Simulation summary

SrZrO$_3$ in its perovskite form, (111) film at 0% biaxial strain, space group Pnma, pseudocubic axes a ≤ b ≤ c
functional: LDA
remark: the same calculation in r2SCAN+rVV10 missed its lab check; r2SCAN+rVV10 missed a lab check of how strain shifts anatase's soft mode
soft-mode wavenumber along a: 114 cm⁻¹
b-axis soft-mode frequency: 152 cm⁻¹
frequency of the soft mode polarized along c: 152 cm⁻¹
proportion of the ionic dielectric response along a arising from the soft phonon: 0.29
proportion of the ionic dielectric response along b arising from the soft phonon: 0.14
soft-mode share of the c-axis lattice permittivity: 0.14

SrTiO$_3$ in its perovskite form, (110) film at +1% biaxial strain, space group Cc, pseudocubic axes a ≤ b
functional: r2SCAN+rVV10
remark: this method missed its lab check; the cell is polar, so this may be a frozen ferroelectric's response; its symmetry isn't settled; r2SCAN+rVV10 missed a lab check of how strain shifts anatase's soft mode; omits the quantum motion that keeps real SrTiO3 non-polar
soft-mode wavenumber along a: 40 cm⁻¹
b-axis soft-mode frequency: 40 cm⁻¹
frequency of the soft mode polarized along c: 27 cm⁻¹
proportion of the ionic dielectric response along a arising from the soft phonon: 0.57
proportion of the ionic dielectric response along b arising from the soft phonon: 0.57
soft-mode share of the c-axis lattice permittivity: 0.21

perovskite-phase SrTiO$_3$ with Ba occupying 1 of the Sr sites in 4 formula units, (110) film at -2% biaxial strain, space group Pmm2, pseudocubic axes a ≤ b
functional: PBEsol
remark: the same calculation in r2SCAN+rVV10 missed its lab check; functionals disagree on how polar it is; for one orientation of the dopants; the cell is polar, so this may be a frozen ferroelectric's response; r2SCAN+rVV10 missed a lab check of how strain shifts anatase's soft mode; omits the quantum motion that keeps real SrTiO3 non-polar
soft-mode wavenumber along a: 58 cm⁻¹
b-axis soft-mode frequency: 58 cm⁻¹
frequency of the soft mode polarized along c: 135 cm⁻¹
proportion of the ionic dielectric response along a arising from the soft phonon: 0.10
proportion of the ionic dielectric response along b arising from the soft phonon: 0.10
soft-mode share of the c-axis lattice permittivity: 0.49

rutile-based superlattice of TiO$_2$ and GeO$_2$ layered parallel to the (001) plane, 1 and 1 cation planes in turn, stress-free, space group Cmmm, the ideal rutile cell's axes a ≤ b
functional: PBEsol
remark: the same calculation in r2SCAN+rVV10 missed its lab check; undoped rutile TiO2 comes out much too soft
soft-mode wavenumber along a: 234 cm⁻¹
b-axis soft-mode frequency: 234 cm⁻¹
frequency of the soft mode polarized along c: 96 cm⁻¹
proportion of the ionic dielectric response along a arising from the soft phonon: 0.53
proportion of the ionic dielectric response along b arising from the soft phonon: 0.53
soft-mode share of the c-axis lattice permittivity: 0.86

BaO in the rock-salt structure, stress-free, space group Fm-3m, pseudocubic axes a ≤ b ≤ c
functional: PBEsol
remark: the same calculation in r2SCAN+rVV10 missed its lab check; the soft mode is very sensitive to the pseudopotentials
soft-mode wavenumber along a: 78 cm⁻¹
b-axis soft-mode frequency: 78 cm⁻¹
frequency of the soft mode polarized along c: 78 cm⁻¹
proportion of the ionic dielectric response along a arising from the soft phonon: 1
proportion of the ionic dielectric response along b arising from the soft phonon: 1
soft-mode share of the c-axis lattice permittivity: 1

(111)-oriented SrTiO$_3$/SrHfO$_3$ perovskite superlattice, P$\bar{1}$ structure, 3/1 cation layers per period, no external stress, a ≤ b ≤ c in pseudocubic notation
functional: r2SCAN+rVV10
remark: this method missed its lab check; omits the quantum motion that keeps real SrTiO3 non-polar
soft-mode wavenumber along a: 99 cm⁻¹
b-axis soft-mode frequency: 78 cm⁻¹
frequency of the soft mode polarized along c: 78 cm⁻¹
proportion of the ionic dielectric response along a arising from the soft phonon: 0.36
proportion of the ionic dielectric response along b arising from the soft phonon: 0.57
soft-mode share of the c-axis lattice permittivity: 0.11

anatase-type TiO$_2$ with 3 Ga on the Ti sublattice and 1 Ga in interstitial positions per 12 formula units, stress-free P1 structure, lowest-energy arrangement identified, parent anatase axes, a ≤ b
functional: PBEsol
remark: the same calculation in r2SCAN+rVV10 missed its lab check
soft-mode wavenumber along a: 75 cm⁻¹
b-axis soft-mode frequency: 245 cm⁻¹
frequency of the soft mode polarized along c: 386 cm⁻¹
proportion of the ionic dielectric response along a arising from the soft phonon: 0.34
proportion of the ionic dielectric response along b arising from the soft phonon: 0.23
soft-mode share of the c-axis lattice permittivity: 0.10

cell of 16 MgO formula units in the NaCl structure with 2 Sr substituting for Mg, one quasi-random cell, stress-free, space group Fmmm, pseudocubic axes a ≤ b ≤ c
functional: LDA
remark: the same calculation in r2SCAN+rVV10 missed its lab check
soft-mode wavenumber along a: 151 cm⁻¹
b-axis soft-mode frequency: 151 cm⁻¹
frequency of the soft mode polarized along c: 145 cm⁻¹
proportion of the ionic dielectric response along a arising from the soft phonon: 0.21
proportion of the ionic dielectric response along b arising from the soft phonon: 0.21
soft-mode share of the c-axis lattice permittivity: 0.50

perovskite-phase CaTiO$_3$ with 2 gallium substituted for titanium and 1 oxygen vacancy for every 8 formula units, most stable configuration found, stress-free, Pm symmetry, pseudocubic setting (a ≤ b ≤ c)
functional: r2SCAN+rVV10
remark: this method missed its lab check; the cell is polar, so this may be a frozen ferroelectric's response
soft-mode wavenumber along a: 112 cm⁻¹
b-axis soft-mode frequency: 128 cm⁻¹
frequency of the soft mode polarized along c: 83 cm⁻¹
proportion of the ionic dielectric response along a arising from the soft phonon: 0.26
proportion of the ionic dielectric response along b arising from the soft phonon: 0.36
soft-mode share of the c-axis lattice permittivity: 0.15

perovskite SrTiO3 with 2 Y for Ti and 1 O vacancy in 4 formula units, lowest arrangement found, stress-free, space group Pm, pseudocubic axes a ≤ b ≤ c
functional: LDA
remark: the same calculation in r2SCAN+rVV10 missed its lab check; omits the quantum motion that keeps real SrTiO3 non-polar
soft-mode wavenumber along a: 151 cm⁻¹
b-axis soft-mode frequency: 244 cm⁻¹
frequency of the soft mode polarized along c: 144 cm⁻¹
proportion of the ionic dielectric response along a arising from the soft phonon: 0.12
proportion of the ionic dielectric response along b arising from the soft phonon: 0.29
soft-mode share of the c-axis lattice permittivity: 0.23

rutile TiO2 with 1 Hf for Ti in 8 formula units, (110) film at +2% biaxial strain, space group C2/m, the ideal rutile cell's axes a ≤ b
functional: r2SCAN+rVV10
remark: this method missed its lab check; functionals disagree on whether it's polar; for one orientation of the dopants; its symmetry isn't settled; r2SCAN+rVV10 missed a lab check of how strain shifts anatase's soft mode; undoped rutile TiO2 comes out much too soft
soft-mode wavenumber along a: 26 cm⁻¹
b-axis soft-mode frequency: 26 cm⁻¹
frequency of the soft mode polarized along c: 14 cm⁻¹
proportion of the ionic dielectric response along a arising from the soft phonon: 0.77
proportion of the ionic dielectric response along b arising from the soft phonon: 0.77
soft-mode share of the c-axis lattice permittivity: 0.96

rock-salt MgO with 4 Be for Mg in 16 formula units, one quasi-random cell, (001) film at 0% biaxial strain, space group P1, pseudocubic axes a ≤ b
functional: PBEsol
remark: the same calculation in r2SCAN+rVV10 missed its lab check; r2SCAN+rVV10 missed a lab check of how strain shifts anatase's soft mode
soft-mode wavenumber along a: 383 cm⁻¹
b-axis soft-mode frequency: 383 cm⁻¹
frequency of the soft mode polarized along c: 424 cm⁻¹
proportion of the ionic dielectric response along a arising from the soft phonon: 0.08
proportion of the ionic dielectric response along b arising from the soft phonon: 0.10
soft-mode share of the c-axis lattice permittivity: 0.06

rutile-based superlattice of TiO$_2$ and SnO$_2$ layered parallel to the (100) plane, P2 structure, 3/1 cation layers per period, no external stress, axes as in undistorted rutile
functional: r2SCAN+rVV10
remark: this method missed its lab check; functionals disagree on whether it's polar; the cell is polar, so this may be a frozen ferroelectric's response; undoped rutile TiO2 comes out much too soft
soft-mode wavenumber along a: 218 cm⁻¹
b-axis soft-mode frequency: 180 cm⁻¹
frequency of the soft mode polarized along c: 59 cm⁻¹
proportion of the ionic dielectric response along a arising from the soft phonon: 0.54
proportion of the ionic dielectric response along b arising from the soft phonon: 0.12
soft-mode share of the c-axis lattice permittivity: 0.92

defective SrTiO$_3$ (perovskite, 4 f.u. cell, 1 Sr vacancy + 1 O vacancy), zero-stress geometry in P1, lowest-energy atomic arrangement found, axes chosen so that a$_{pc}$ ≤ b$_{pc}$ ≤ c$_{pc}$
functional: r2SCAN+rVV10
remark: this method missed its lab check; functionals disagree on whether it's polar; the cell is polar, so this may be a frozen ferroelectric's response; omits the quantum motion that keeps real SrTiO3 non-polar
soft-mode wavenumber along a: 236 cm⁻¹
b-axis soft-mode frequency: 107 cm⁻¹
frequency of the soft mode polarized along c: 220 cm⁻¹
proportion of the ionic dielectric response along a arising from the soft phonon: 0.33
proportion of the ionic dielectric response along b arising from the soft phonon: 0.15
soft-mode share of the c-axis lattice permittivity: 0.11

oxygen-deficient Dy-doped rutile TiO$_2$ (2 Ti-site Dy and 1 O vacancy in 16 f.u.), stress-free P1 cell, most stable atomic arrangement found, axes from the ideal rutile unit cell (a ≤ b)
functional: LDA
remark: the same calculation in r2SCAN+rVV10 missed its lab check; the rutile cell is partly reconstructed; the rutile cell can't hold a distortion that may lower it; the cell is polar, so this may be a frozen ferroelectric's response; undoped rutile TiO2 comes out much too soft
soft-mode wavenumber along a: 53 cm⁻¹
b-axis soft-mode frequency: 246 cm⁻¹
frequency of the soft mode polarized along c: 53 cm⁻¹
proportion of the ionic dielectric response along a arising from the soft phonon: 0.13
proportion of the ionic dielectric response along b arising from the soft phonon: 0.12
soft-mode share of the c-axis lattice permittivity: 0.56

oxygen-deficient Al-doped rutile TiO$_2$ (2 Ti-site Al and 1 O vacancy in 8 f.u.), one special quasirandom structure, stress-free, monoclinic Cm, axes of the ideal rutile cell ordered a ≤ b
functional: LDA
remark: the same calculation in r2SCAN+rVV10 missed its lab check; undoped rutile TiO2 comes out much too soft
soft-mode wavenumber along a: 90 cm⁻¹
b-axis soft-mode frequency: 90 cm⁻¹
frequency of the soft mode polarized along c: 190 cm⁻¹
proportion of the ionic dielectric response along a arising from the soft phonon: 0.12
proportion of the ionic dielectric response along b arising from the soft phonon: 0.12
soft-mode share of the c-axis lattice permittivity: 0.14

TiO$_2$ anatase, (001) film strained 50% of the way to the lattice of LaNiO3, space group I41/amd, the ideal anatase cell's axes a ≤ b
functional: PBEsol
remark: the same calculation in r2SCAN+rVV10 missed its lab check; r2SCAN+rVV10 missed a lab check of how strain shifts anatase's soft mode
soft-mode wavenumber along a: 218 cm⁻¹
b-axis soft-mode frequency: 218 cm⁻¹
frequency of the soft mode polarized along c: 329 cm⁻¹
proportion of the ionic dielectric response along a arising from the soft phonon: 0.85
proportion of the ionic dielectric response along b arising from the soft phonon: 0.85
soft-mode share of the c-axis lattice permittivity: 1

rutile TiO2 with 1 In for Ti and 1 interstitial H in 8 formula units, lowest arrangement found, stress-free, space group P1, the ideal rutile cell's axes a ≤ b
functional: PBEsol
remark: the same calculation in r2SCAN+rVV10 missed its lab check; undoped rutile TiO2 comes out much too soft
soft-mode wavenumber along a: 67 cm⁻¹
b-axis soft-mode frequency: 67 cm⁻¹
frequency of the soft mode polarized along c: 110 cm⁻¹
proportion of the ionic dielectric response along a arising from the soft phonon: 0.23
proportion of the ionic dielectric response along b arising from the soft phonon: 0.25
soft-mode share of the c-axis lattice permittivity: 0.12

anatase TiO2 with 1 Ga for Ti and 1 Cl for O in 8 formula units, lowest arrangement found, stress-free, space group P1, the ideal anatase cell's axes a ≤ b
functional: r2SCAN+rVV10
remark: this method missed its lab check
soft-mode wavenumber along a: 267 cm⁻¹
b-axis soft-mode frequency: 546 cm⁻¹
frequency of the soft mode polarized along c: 380 cm⁻¹
proportion of the ionic dielectric response along a arising from the soft phonon: 0.16
proportion of the ionic dielectric response along b arising from the soft phonon: 0.11
soft-mode share of the c-axis lattice permittivity: 0.19

a (001) superlattice of rutile TiO2 and HfO2, 1 and 3 cation planes in turn, stress-free, space group Cmmm, the ideal rutile cell's axes a ≤ b
functional: LDA
remark: the same calculation in r2SCAN+rVV10 missed its lab check; undoped rutile TiO2 comes out much too soft
soft-mode wavenumber along a: 174 cm⁻¹
b-axis soft-mode frequency: 174 cm⁻¹
frequency of the soft mode polarized along c: 87 cm⁻¹
proportion of the ionic dielectric response along a arising from the soft phonon: 0.39
proportion of the ionic dielectric response along b arising from the soft phonon: 0.39
soft-mode share of the c-axis lattice permittivity: 0.24

anatase TiO2 with 1 S for O in 8 formula units, stress-free, space group P1, the ideal anatase cell's axes a ≤ b
functional: PBEsol
remark: the same calculation in r2SCAN+rVV10 missed its lab check; functionals give different space groups; the cell is polar, so this may be a frozen ferroelectric's response
soft-mode wavenumber along a: 147 cm⁻¹
b-axis soft-mode frequency: 58 cm⁻¹
frequency of the soft mode polarized along c: 313 cm⁻¹
proportion of the ionic dielectric response along a arising from the soft phonon: 0.14
proportion of the ionic dielectric response along b arising from the soft phonon: 0.21
soft-mode share of the c-axis lattice permittivity: 0.21

anatase TiO$_2$ co-doped with 1 Pb and 2 Ta on Ti sites per 8 formula units, stress-free P2 structure, lowest-energy arrangement identified, parent anatase axes, a ≤ b
functional: LDA
remark: the same calculation in r2SCAN+rVV10 missed its lab check; functionals disagree on how polar it is; one mode may be slightly unstable
soft-mode wavenumber along a: 224 cm⁻¹
b-axis soft-mode frequency: 224 cm⁻¹
frequency of the soft mode polarized along c: 262 cm⁻¹
proportion of the ionic dielectric response along a arising from the soft phonon: 0.15
proportion of the ionic dielectric response along b arising from the soft phonon: 0.15
soft-mode share of the c-axis lattice permittivity: 0.24

anatase TiO$_2$ co-doped with 2 In on Ti and 2 Cl on O sites per 8 formula units, lowest-energy arrangement identified, unstressed, Cm, a ≤ b in the ideal anatase setting
functional: LDA
remark: the same calculation in r2SCAN+rVV10 missed its lab check; the anatase cell is probably only metastable
soft-mode wavenumber along a: 46 cm⁻¹
b-axis soft-mode frequency: 62 cm⁻¹
frequency of the soft mode polarized along c: 359 cm⁻¹
proportion of the ionic dielectric response along a arising from the soft phonon: 0.13
proportion of the ionic dielectric response along b arising from the soft phonon: 0.21
soft-mode share of the c-axis lattice permittivity: 0.37

rutile-phase TiO$_2$, (111) epilayer, strain = 25% of the pseudomorphic value on RhO$_2$, SG C2/m, ideal rutile axes a ≤ b
functional: r2SCAN+rVV10
remark: this method missed its lab check; its symmetry isn't settled; r2SCAN+rVV10 missed a lab check of how strain shifts anatase's soft mode; undoped rutile TiO2 comes out much too soft
soft-mode wavenumber along a: 103 cm⁻¹
b-axis soft-mode frequency: 103 cm⁻¹
frequency of the soft mode polarized along c: 80 cm⁻¹
proportion of the ionic dielectric response along a arising from the soft phonon: 0.60
proportion of the ionic dielectric response along b arising from the soft phonon: 0.60
soft-mode share of the c-axis lattice permittivity: 0.28